| Formula | Symmetry | Case | Method | Remark | Result |
|---|---|---|---|---|---|
| ScNiCu | I4mm | (110) surface plane, 6.8 Å thick film | HSE06 hybrid DFT | doubtful: it includes the strain energy of another functional's geometry | E_surf 1.28 J/m^2 |
| Ca₂Ni₃CuSi₂ | P3m1 | - | PET-OMat-S (machine-learned potential) | without LO-TO splitting | highest Γ-point phonon frequency 367 cm^-1 |
| NbMo2ReS8 | Pmm2 | I substituting for S (next to 1 Mo and 2 Nb), 1 in 16 | r2SCAN+D3(BJ) | - | lattice constant a 3.248 Å; lattice parameter b 12.39 Å; c-axis length 5.573 Å; average bond length at the dopant site (3 nearest neighbors) 2.770 Å; relative change in volume per atom 4.452 % |
| InS | - | two-dimensional crystal | DFT (PBEsol) | - | ionization potential (IP) 6.38 eV |
| InAlGaN₃ | Pmn2₁ | - | PET-MAD-S 1.6+D3(BJ) (machine-learned potential) | - | bulk modulus B 180 GPa |
| VIr₅ | Cmmm | - | DFT (PBEsol) | - | Debye characteristic temperature from elastic data 464.5 K |
| Zr2Cu2GeSiP2 | P-4m2 | Na substituting for Zr, 1 in 8 | r2SCAN meta-GGA | - | lattice constant a 3.616 Å; c-axis length 9.535 Å; average bond length at the dopant site (12 nearest neighbors) 2.914 Å; relative change in volume per atom 0.942 % |
| Ba₂RuZnN | P4/mmm | fluorine substitutional on nitrogen, sublattice concentration 1/6 | GAM | doubtful: it includes the strain energy of another functional's geometry | substitution energy -3.38 eV |
| Au₈Ag₃Al₂ | Cmmm | - | DFT (PBEsol) | - | electronic density of states near the Fermi level (within about 0.4 eV) 0.297 states/eV per atom |
| Mg₄Rh₂Ag₃ | P3̄m1 | (101̄0) surface plane, 11.5 Å thick film | r2SCAN meta-GGA | - | electronic density of states near the Fermi level (within about 0.2 eV) 0.370 states/eV per atom |
| Ta₄AlSi | P4/mcc | neutral interstitial boron, supercell size: 24 atoms, reference: pure elements | r2SCAN-L | doubtful: it includes the strain energy of another functional's geometry | formation energy E_f 0.97 eV |
| FeIr2Pd | R3m | - | r2SCAN meta-GGA | doubtful | lowest zone-centre optic mode frequency (negative when imaginary) 65.28 cm^-1 |